Calculated properties

one H2 molecule on free-standing graphene with a divacancy whose 4 rim atoms each carry one H
functional: rev-vdW-DF2 on r2SCAN+rVV10 geometries
remark: r2SCAN+rVV10 missed its lab check on the few such cases measured; one such state, which may not be the lowest
ΔE for dissociative chemisorption from the free gas: 0.256 eV